Calculations on ordered CdS0.5Te0.5 (R3m, No. 160) with r²SCAN yield a volume of 30.2 Å^3/atom.
Calculations on β-HfNCl (+0.8% biaxial strain in the (0001) plane) with PBE+D3(BJ) yield a volume of 17.2 Å^3/atom.
With PBE, we obtain for NaCs2SbCl6 double perovskite (Fm-3m, No. 225) a volume of 32.8 Å^3/atom.
With SevenNet-l3i5 (machine-learned potential), we obtain for BaB12Si (P4/mmm, No. 123) a wavenumber of the lowest-lying optical phonon at the Brillouin zone centre (negative if imaginary) of -250.5 cm-1.
With PBEsol, we obtain for BaSrO2 (R-3m) (P2/m order) a volume of 19.4 Å^3/atom.
Calculations on NbTiSi4 (F222, No. 22) (-3.6% biaxial strain in the (010) plane) with RPBE yield a density of states N(E) averaged over approximately EF ± 0.2 eV of 0.264 states/eV per atom.
With PBE, we obtain for ZrHf4C2N3 (Imm2, No. 44) (-1% biaxial strain in the (001) plane) a density of states N(E) averaged over approximately EF ± 0.2 eV of 0.268 states/eV per atom, an E_strain of 4.535 meV/atom and a mean biaxial stress (tension positive) of -5.740 GPa.
With PET-OMat-S (machine-learned potential), we obtain for NiSbTe4 (P2/m, No. 10) a ΔHf of -0.09 eV/atom.